We ran vdW-DF3-opt2 on a (100)-oriented surface of tetragonal SrTiN2 (P4/nmm) (5.8 Å film) (remark: doubtful: it includes the strain energy of another functional's geometry) and found that its γ_surf is 1.50 J/m².

We ran r²SCAN on a (010)-oriented surface of orthorhombic HPbOI (Pnma) (4.2 Å film) and found that its γ_surf is 0.20 J/m².

We ran r²SCAN on a (110) film of Ir2ZnAl (about 13 Å thick, with Co for the outermost Ir) and found that its vacuum work function is 4.88 eV.

We ran HSE06 on a (010)-oriented surface of orthorhombic YCuO3 (Pbcm) (12.1 Å film) and found that its mean nearest-neighbor separation is 1.901 Å, its film thickness measured between the outermost atomic centers is 10.31 Å and its shortest nearest-neighbor distance is 1.786 Å.

When the V_{Sr} (q = 0) defect in rhombohedral Sr2PAt (R-3m) (28-atom cell) is calculated with PBEsol, the total magnetic moment per cell is 2.001 μB and the largest local magnetic moment (spin contribution) is 0.201 μB.

We ran PBEsol on La2YScO6 (P-6m2) and found that its B0 is 111 GPa.

We ran PBEsol on the V_{P} (q = 0) defect (site 6 of 8) in monoclinic InGa2Al5P8 (Pm) (32-atom cell, from the pure elements) and found that its energy of formation is 4.09 eV.

We ran HSE06 on rhombohedral Sc2InGaN4 (R3m) and found that its calculated largest gap near EF is 2.131 eV and its calculated occupied-unoccupied gap is 2.131 eV.

We ran SG4 on the (11-20) surface of Ba2Ag2AsSb (P-6m2) (4.7 Å film) (remark: doubtful: it includes the strain energy of another functional's geometry) and found that its γ_surf is 0.68 J/m².

We ran r²SCAN+SOC on the Pd_{Ag} defect in cubic AgAl7 (Fm-3m) (1 in 4) and found that its ΔE_sub is -1.76 eV.

When the Pb_{Ga} defect in tetragonal MgLaPd2Ga (I-4m2) (1 in 5) is calculated with HSE06, the DOS near EF (about ±0.4 eV) is 0.485 states/eV per atom.

We ran r²SCAN on the Ca_{Au} (q = 0) defect in cubic CaAuCu4 (F-43m) (24-atom cell) and found that its DOS near EF (about ±0.4 eV) is 0.411 states/eV per atom.

We ran HSE06 on a neutral Y interstitial in Y3NiIn3Si2 (P31m) (27-atom cell, from the pure elements) (remark: doubtful: it includes the strain energy of another functional's geometry) and found that its energy of formation is 4.32 eV.

When tetragonal CoCu2Al2 (I4mm) is calculated with HSE06, the calculated bandgap energy is 0.00 eV.

We ran HISS on a (0001)-oriented surface of hexagonal Pt2Te (P63/mmc) (8.7 Å film) (remark: doubtful: it includes the strain energy of another functional's geometry) and found that its γ_surf is 1.96 J/m².

We ran PBEsol on the (110) surface of VNi2Zn (P4/mmm) (5.4 Å film) and found that its DOS near EF (about ±0.2 eV) is 0.819 states/eV per atom.